Simulation summary

Compound; System; Functional; Remark; Binding energy versus interstitial H 4.7 Å into amorphous HfO₂, positive if bound, p-type limit with E_F at the a-InGaZn₄O₇ VBM [eV]; Energy to release H to an interstitial site 4.7 Å into amorphous HfO₂, Fermi level at mid-gap of amorphous InGaZn₄O₇ [eV]; Binding energy versus interstitial H 4.7 Å into amorphous HfO₂, positive if bound, n-type limit with E_F at the a-InGaZn₄O₇ CBM [eV]
an O vacancy with added H near the interface of amorphous HfO2 on amorphous InGaZn4O7; 5.4 Å into the amorphous HfO2 from interface 1; r2SCAN meta-GGA; "one site in one model; the defect moves or rebonds away from this site; a lower structure may be missing; the passivant doesn't stay bonded at the defect; not checked against measurements"; -0.44; -0.44; -0.44